First-principles data

## the transition state of the gas-phase protolysis Ta(CH3)3Cl2 + CH3OH → Ta(CH3O)(CH3)3Cl + HCl, singlet path
ωB97X-D3(BJ) results
bond-breaking Ta···Cl distance: 2.97 angstrom
Mayer bond order of the scissile tantalum–chlorine bond: 0.34
bond-breaking H···O distance: 1.25 angstrom
Mayer bond order of the scissile hydrogen–oxygen bond: 0.35
length of the developing tantalum–oxygen bond: 2.02 angstrom
MBO(Ta···O) for the bond being formed: 0.73

## ligand redistribution TaH(CH3)3Cl(g) + AlH3(g) → TaH2(CH3)3(g) + AlH2Cl(g)
ωB97X-D3(BJ) results
length of the reacting Ta–Cl bond in the first reactant: 2.30 angstrom
Mayer bond order of the reacting Ta-Cl bond in the first reactant: 1.09
Hirshfeld charge of Ta in the first reactant: 0.65 e
Al–H interatomic distance for the bond undergoing reaction in the second reactant: 1.59 angstrom
Mayer bond order in reactant 2 of the Al–H bond involved in the reaction: 0.95
aluminum partial charge in reactant 2 (Hirshfeld scheme): 0.49 e

## ligand redistribution TaHCl4(g) + BH3(g) → TaH2Cl3(g) + BH2Cl(g)
ωB97X-D3(BJ) results
length of the reacting Ta–Cl bond in the first reactant: 2.27 angstrom
Mayer bond order of the reacting Ta-Cl bond in the first reactant: 1.20
Hirshfeld charge of Ta in the first reactant: 0.58 e
B–H interatomic distance for the bond undergoing reaction in the second reactant: 1.20 angstrom
Mayer bond order in reactant 2 of the B–H bond involved in the reaction: 0.98
boron partial charge in reactant 2 (Hirshfeld scheme): 0.18 e